Computed values

Calculations on Au_Cu in a-Cu50Zr50 (mean of the per-site values) with RPBE on r2SCAN geometries (remark: not checked against measurements; a learned potential made the glass; some hops end in hardly any well; sites were chosen for an easy hop of the host's atom) yield an Em into a neighbouring V_Cu of 0.77 eV.